Experiment gives OZn (P63mc) a hole mass of 0.59 m_e (wurtzite, single value). r²SCAN predicts that zincite (OZn) has an effective hole mass m_h* along the direction of largest mass of 2.68 m_e, a splitting between the top two valence bands at the VBM of 0.00 eV, a smallest energy separation to the next band among states near the valence band maximum of 0.00 eV and a splitting between the spin-up and spin-down valence band maxima of 0.00 eV.
r2SCAN+rVV10 predicts that tetragonal Ga2MgN4Si (#121) has an effective hole mass m_h* along the direction of largest mass of 1.62 m_e, a splitting between the top two valence bands at the VBM of 0.67 eV, a smallest energy separation to the next band among states near the valence band maximum of 0.49 eV and a splitting between the spin-up and spin-down valence band maxima of 0.00 eV.
r2SCAN+rVV10 gives CuCd2GaTe4 (I-42m) an effective hole mass m_h* along the direction of largest mass of 0.62 m_e, a splitting between the top two valence bands at the VBM of 0.00 eV, a smallest energy separation to the next band among states near the valence band maximum of 0.00 eV and a splitting between the spin-up and spin-down valence band maxima of 0.00 eV.
r2SCAN+rVV10 predicts that trigonal Ca2O3V (#164) (remark: or more) has an effective hole mass m_h* along the direction of largest mass of 50 m_e.
r²SCAN predicts that tetragonal AgAl2CuTe4 (#82) has an effective hole mass m_h* along the direction of largest mass of 0.73 m_e, a splitting between the top two valence bands at the VBM of 0.11 eV, a smallest energy separation to the next band among states near the valence band maximum of 0.04 eV and a splitting between the spin-up and spin-down valence band maxima of 0.00 eV.
r²SCAN gives Bi15ScZr8O40 (P1) an effective hole mass m_h* along the direction of largest mass of 2.55 m_e, a splitting between the top two valence bands at the VBM of 0.17 eV, a smallest energy separation to the next band among states near the valence band maximum of 0.05 eV and a splitting between the spin-up and spin-down valence band maxima of 0.00 eV.
r²SCAN gives rhombohedral Mg5S4Se (#166) (remark: or more) an effective hole mass m_h* along the direction of largest mass of 50 m_e.
r2SCAN+rVV10 predicts that tetragonal Ba3O12SrTi4 (#107) (remark: or more) has an effective hole mass m_h* along the direction of largest mass of 50 m_e.
r²SCAN gives cubic Ag8Br48Cs16LaSc7 (#225) an effective hole mass m_h* along the direction of largest mass of 0.94 m_e, a splitting between the top two valence bands at the VBM of 0.00 eV, a smallest energy separation to the next band among states near the valence band maximum of 0.00 eV and a splitting between the spin-up and spin-down valence band maxima of 0.00 eV.
r²SCAN gives tetragonal In2O6Sr3 (#139) (remark: or more) an effective hole mass m_h* along the direction of largest mass of 50 m_e.
r²SCAN predicts that Zn3BeSe4 (I-42m) has an effective hole mass m_h* along the direction of largest mass of 0.65 m_e, a splitting between the top two valence bands at the VBM of 0.00 eV, a smallest energy separation to the next band among states near the valence band maximum of 0.00 eV and a splitting between the spin-up and spin-down valence band maxima of 0.00 eV.